Calculated properties

At the isotropic Eliashberg theory in r2SCAN level, cubic CuIn2S4 [Fd-3m] (spin-orbit: if heavy) shows a superconducting T_c within the isotropic approximation to Eliashberg theory of 0.0 K.

According to isotropic Eliashberg theory in r2SCAN, Nb3Cu [P4/nmm] (spin-orbit: if heavy) has a superconducting T_c within the isotropic approximation to Eliashberg theory of 5.1 K.